MgAl2Se4 in Fd-3m was studied in r2SCAN (remark: the crystal is unstable), where its ΔE for loss of solid elemental Se equals 1.62 eV per Se atom.
InAlSe$_2$ in C2/c was studied in r2SCAN+rVV10 (remark: the crystal is unstable), where its ΔE for loss of solid elemental Se equals 1.58 eV per Se atom.